Calculated properties

Crystal, Space group, Functional, Result
Se, C2/m, PBE+D3(BJ), minimum Se–neighbor distance d_min 2.651 Å
EuH2, Pnma, DFT (PBEsol), magnetic moment per atom 2.3 Bohr magnetons per atom